Q: What does r²SCAN+rVV10 give for a V_O× center (site 2 of 4) in CuLa₃O₆ (Cmc2₁, No. 36) (40-atom cell)?
A: The total spin moment per cell is 6 μB and the largest single-site spin moment (m_max) is 0.896 μB.

Task: estimate the r²SCAN result for a neutral H interstitial in In3Al2NP4 (Cm) (30-atom cell).
Answer: total spin moment per cell 1 μB and largest single-site spin moment (m_max) 0.092 μB

Q: What does HISS give for an Oᵢ× center in GaBa (R-3m, No. 166) (28-atom cell) (remark: doubtful: a hybrid seldom loses a moment, so this one has probably kept a false state from its start)?
A: The total spin moment per cell is 0.000 μB and the largest single-site spin moment (m_max) is 0.031 μB.

Task: estimate the r²SCAN+D4 result for a V_As× center (8-fold site) in ordered Rb₀.₅K₁.₅CuAs (Pm, No. 6) (32-atom cell).
Answer: total spin moment per cell 1 μB and largest single-site spin moment (m_max) 0.051 μB

Q: What does PBEsol+SOC give for a Ti_Cu center in rhombohedral beta-CuCNS (1 in 16)?
A: The total spin moment per cell is 3.001 μB, the largest single-site spin moment (m_max) is 1.650 μB and the maximum absolute m_orb over all atomic sites is 0.038 μB.

Task: estimate the DFT-LDA result for a V_Cl× center (next to 1 Mn) in MnTl₂NaCl₆ (I4/m, No. 87) (30-atom cell).
Answer: total spin moment per cell 13 μB and largest single-site spin moment (m_max) 4.415 μB

Q: What does r²SCAN give for Te substituting for In (site 1 of 2) in monoclinic InVO4 (C2/m) (25% Te)?
A: The total spin moment per cell is 1 μB and the largest single-site spin moment (m_max) is 0.175 μB.

Task: estimate the optB86b-vdW result for Pb substituting for Al (site 1 of 2) in LiHAlPO5 (P-1) (1 in 4).
Answer: total spin moment per cell 0.980 μB and largest single-site spin moment (m_max) 0.292 μB

Task: estimate the MS1 result for a V_Cl× center in ordered K₀.₅Li₀.₅CuCl₂ (I222, No. 23) (32-atom cell).
Answer: total spin moment per cell 0.999 μB

Q: What does r²SCAN give for Mn substituting for Rh in RhTaO4 (P2/c) (1 in 4)?
A: The total spin moment per cell is 4 μB and the largest single-site spin moment (m_max) is 3.541 μB.

Task: estimate the r²SCAN+rVV10 result for a V_As× center (site 3 of 4) in Al₅GaAs₄Sb₂ (P3m1, No. 156) (48-atom cell) (remark: doubtful: the moment doesn't fit the electron count, so bands are partly filled on this k-mesh).
Answer: total spin moment per cell 0.778 μB and largest single-site spin moment (m_max) 0.085 μB

Q: What does TASK give for a Te_I center (site 1 of 2) in SnSrNa₂I₆ (R3, No. 146) (1 in 18)?
A: The total spin moment per cell is 1 μB and the largest single-site spin moment (m_max) is 0.247 μB.

Task: estimate the r²SCAN result for a Mg_Li center in LiO (C2/m, No. 12) (4.17% Mg).
Answer: total spin moment per cell 1 μB and largest single-site spin moment (m_max) 0.472 μB

Q: What does r²SCAN+D3(BJ) give for an In_Si center in thortveitite-type Sc₂Si₂O₇ (1 in 8)?
A: The total spin moment per cell is 1 μB and the largest single-site spin moment (m_max) is 0.181 μB.

Q: What does r²SCAN give for a Cl_S center (site 2 of 10) in InZn₃CuS₅ (P1, No. 1) (5% Cl)?
A: The total spin moment per cell is 1 μB and the largest single-site spin moment (m_max) is 0.237 μB.

Task: estimate the r²SCAN result for a V_H× center in ZnRb₂AsH (P2₁/m, No. 11) (30-atom cell).
Answer: total spin moment per cell 1 μB and largest single-site spin moment (m_max) 0.083 μB